Computed values

Ge, C(Ge)-V(Ge) complex, at the measured lattice, charge -1, spin 1/2, about Cs symmetry, nucleus: Ge with 4 Ge at 2.45 to 2.46 Å, 5.81 Å from the atom with the most spin by HSE06 (remark: sensitive to the k-mesh; the isotropic part lacks core polarization) -> a_iso(⁷³Ge) -3.04 MHz, b(⁷³Ge) (hyperfine tensor with A∥ = a + 2b) -0.79 MHz